Formula	Symmetry	Theory	Result
orthorhombic SnZrCuS$_{4}$	Imma, #74	DFT (r2SCAN)	bare conduction-electron plasma energy E$_{p}$ 2.41 eV; minimum unscreened plasma energy over polarizations 1.84 eV; lowest bulk plasmon energy 0.83 eV; width Δ(ħω) of the transparency band above the plasmon 0.03 eV; solar-weighted absorptance of an optically thick sample 67 %; light transmittance τ$_{v}$ of a 10 nm layer 49 %
ScPtAl	Pnma	DFT (r2SCAN)	bare conduction-electron plasma energy E$_{p}$ 3.71 eV; minimum unscreened plasma energy over polarizations 2.82 eV; lowest bulk plasmon energy 15.38 eV; Q$_{LSP}$ (−ε′/ε″) at 633 nm 0.02; solar-weighted absorptance of an optically thick sample 42 %; light transmittance τ$_{v}$ of a 10 nm layer 27 %